Crystal; Space group; System; Theory; Remark; Surface energy [J/m2]
InPt2Ca2; C2/c; (100) slab, thickness t = 4.8 Å; DFT (PBEsol); -; 1.04
ScY3Mg2; P4/mmm; (101) slab, thickness t = 10.4 Å; DFT (PBEsol); -; 1.11
MoY6Sb2; P-62m; (10-10) slab, thickness t = 7.0 Å; BEEF-vdW; doubtful: it includes the strain energy of another functional's geometry; 0.89
IrNaS2; P-3m1; (11-20) slab, thickness t = 3.6 Å; r2SCAN meta-GGA; -; 0.95
GaIrV; P-62m; (10-10) slab, thickness t = 18.6 Å; DFT (PBEsol); -; 2.62
ZnVO3; P-1; (001) surface, 5.0 Å film; HSE06 hybrid DFT; -; 0.47
Ag4ScY; Cmmm; (100) slab, thickness t = 5.1 Å; HISS; doubtful: it includes the strain energy of another functional's geometry; 1.06
PdPtLa2Mg4; Amm2; (010) slab, thickness t = 8.5 Å; DFT (PBEsol); -; 1.06
Al2GeO5; Cmcm; (001) slab, thickness t = 14.2 Å; SCAN; doubtful: it includes the strain energy of another functional's geometry; 1.71
AuPd2Hf; P4/mmm; (110) slab, thickness t = 4.8 Å; r2SCAN+SOC; doubtful: it includes the strain energy of another functional's geometry; 1.36
CuBaSi; P-6m2; (11-20) slab, thickness t = 10.3 Å; HSE06 hybrid DFT; doubtful: it includes the strain energy of another functional's geometry; 0.74
Ag2AsSe3; Imm2; (100) slab, thickness t = 9.1 Å; DFT-LDA; doubtful: it includes the strain energy of another functional's geometry; 0.29
ordered GaP0.4As0.4Sb0.2; C2; (100) slab, thickness t = 4.5 Å; HSE06 hybrid DFT; doubtful: it includes the strain energy of another functional's geometry; 1.24
SnGa2Au2; P63/mmc; (0001) slab, thickness t = 19.1 Å; HISS; doubtful: it includes the strain energy of another functional's geometry; 0.84
Cu2RhMg3; P4/mmm; (110) slab, thickness t = 4.4 Å; DFT (PBEsol); -; 1.22
Ti3W2Zn; P4/mmm; (110) surface, 6.7 Å film; WC; doubtful: it includes the strain energy of another functional's geometry; 2.62
Mn2LuGe2; I4/mmm; (100) slab, thickness t = 5.8 Å; PET-OMat-S (machine-learned potential); -; 1.63
Zn2CuAu; Pmmn; (100) slab, thickness t = 4.4 Å; PET-OMAD-S (machine-learned potential); -; 1.00
Ba2PbF6; Immm; (100) surface, 6.4 Å film; DFT-LDA; doubtful: it includes the strain energy of another functional's geometry; 0.65
CdZn2O3; I-4m2; (100) surface, 9.9 Å film; DFT (PBEsol); -; 0.93
NiPtCoFe; R3m; (11-20) slab, thickness t = 7.8 Å; EAM (force field); -; 2.38
WTl2Cl4Br2; C2/m; (110) slab, thickness t = 11.4 Å; MS0; doubtful: it includes the strain energy of another functional's geometry; 0.06
Y2Rh2Zn; C2/c; (100) surface, 9.5 Å film; r2SCAN meta-GGA; -; 1.40
Ni2AuInSb; P3m1; (11-20) surface, 8.5 Å film; r2SCAN-L; doubtful: it includes the strain energy of another functional's geometry; 0.87
Ba2N2F; C2/c; (010) slab, thickness t = 8.2 Å; PET-MAD-S 1.6 (machine-learned potential); -; 0.61
Au2EuGe2; I4/mmm; (100) slab, thickness t = 8.8 Å; DFT (PBEsol); -; 0.98
CaMnF6; C2/m; (010) surface, 8.6 Å film; r2SCAN+rVV10; -; 0.75
SnPtSc; P63mc; (11-20) slab, thickness t = 9.0 Å; rev-vdW-DF2; doubtful: it includes the strain energy of another functional's geometry; 1.49
Al3Rh; P63/mmc; (0001) slab, thickness t = 7.7 Å; r2SCAN meta-GGA; -; 1.53
Co4RuSi5; P4/mmm; (110) slab, thickness t = 8.0 Å; DFT (PBEsol); -; 1.20
Ga2SSe2; Cm; (010) slab, thickness t = 9.4 Å; PET-OMat-S+D3(BJ) (machine-learned potential); -; 0.53
Al3CuTi2; P63/mmc; (10-10) slab, thickness t = 4.4 Å; PET-OMat-S (machine-learned potential); -; 1.59